Simulation summary

MgGeTi2O6 (R3) by rev-vdW-DF2 -> ΔHf -2.77 eV/atom
β-gallium monoselenide, two-dimensional structure, 4 layers by PBE+D3 -> electron affinity (EA) 4.12 eV; vs experiment: GaSe (phase not stated): electron affinity 3.35 eV
Pt₃Se₂S₄, two-dimensional structure by LDA -> VBM depth below vacuum 6.26 eV
(112̄0) trigonal In₃PAsSb surface (#156), 8.7 Å film by HSE -> VBM depth below vacuum 5.24 eV